crystal, space group, functional, average Bader volume of Ca [Å³], average Bader volume of Pd [Å³], average Bader volume of P [Å³]
CaPd2P2, I4/mmm, r²SCAN, 12.8, 17.6, 17.6